First-principles data

According to rev-vdW-DF2, the band of the O-H stretch of weakly hydrogen-bonded OH bonded to Si (one mode per cell) at the reacting site before the step O-H* + Ru(EtCp)(dmpd) → O-Ru(EtCp)* + Hdmpd (dmpd = 2,4-dimethylpentadienyl) on alpha-cristobalite SiO2 (101) surface carrying 4.9 × 10¹⁴ single silanols/cm² (cell covering 1.6 square nanometres) has an average length of the stretching bonds of 0.981 Å.

According to DFT-PBEsol, the band of the symmetric Mo-Cl stretch of Cl bonded to Mo (mixed with the motion of the slab's own bonds; one mode per cell) at the reacting site after the step Si-H* + MoCl5 → Si-MoCl4* + HCl on hydrogen-terminated silicon (100)-(2×1) with one hydrogen atom at each end of every dimer (cell covering 1.2 square nanometres) (remark: the product may have lower forms) has an average length of the stretching bonds of 2.239 Å.